formula  symmetry  system  theory  remark  result
hexagonal Mo2TaC3  No. 187  -  PBE+SOC  -  density of states within about 0.4 eV of the Fermi level 0.396 states/eV per atom
Ta3WC4  P-1  C2/m order with 42% unlike pairs  DFT-PBEsol  -  density of states within about 0.4 eV of the Fermi level 0.322 states/eV per atom
PbSi5Ge6  P3m1  +2% uniaxial strain along [0001], other dimensions held  AM05  -  density of states within about 0.4 eV of the Fermi level 0.132 states/eV per atom; energy relative to the unstrained cell 2.932 meV/atom; uniaxial stress, positive in tension 2.083 GPa
orthorhombic dicobalt phosphide  -  -  DFT-PBE  doubtful  density of states within about 0.4 eV of the Fermi level 0.926 states/eV per atom
cubic NiCo3Si8  No. 221  -  SCAN  -  density of states within about 0.4 eV of the Fermi level 0.280 states/eV per atom
trigonal Sn6In3CuAu2  No. 156  under biaxial strain of -0.8% in the (0001) plane  PBE+D3  -  density of states within about 0.4 eV of the Fermi level 0.446 states/eV per atom
trigonal Ga3NAsSb  No. 156  -  DFT (LDA)  -  density of states within about 0.4 eV of the Fermi level 0.135 states/eV per atom
orthorhombic InB2P3  No. 63  -  DFT-r2SCAN  doubtful  density of states within about 0.4 eV of the Fermi level 0.251 states/eV per atom
cubic Ru3CoSi8  No. 221  -  DFT-r2SCAN  -  density of states within about 0.4 eV of the Fermi level 0.459 states/eV per atom
klockmannite copper monoselenide  No. 194  P63/mmc symmetry prior to optimization  PBE+D3(BJ)  -  density of states within about 0.4 eV of the Fermi level 0.337 states/eV per atom
tetragonal Mn3S2Se  No. 119  ISPIN = 1  LAK  -  density of states within about 0.4 eV of the Fermi level 0.648 states/eV per atom
Al4HfZrC5  R3m  -1% biaxial strain in the (11-20) plane  DFT (LDA)  -  density of states within about 0.4 eV of the Fermi level 0.157 states/eV per atom
Mo7CrN8  P3m1  +3.6% biaxial strain in the (0001) plane, other dimensions held  BLYP  doubtful: the average over energy may be far from the value at the Fermi level itself, and can even change the other way  density of states within about 0.4 eV of the Fermi level 0.478 states/eV per atom
tetragonal Co9NbTaTi  No. 99  -  DFT (LDA)  -  density of states within about 0.4 eV of the Fermi level 1.153 states/eV per atom
orthorhombic Si8CGe7  No. 38  [100] axis strained by +2%, remaining dimensions unchanged  DFT-r2SCAN  -  density of states within about 0.4 eV of the Fermi level 0.054 states/eV per atom; energy relative to the unstrained cell 4.232 meV/atom; uniaxial stress, positive in tension 3.439 GPa
Ga3B3N4As2  P3m1  -  optB88-vdW  -  density of states within about 0.4 eV of the Fermi level 0.258 states/eV per atom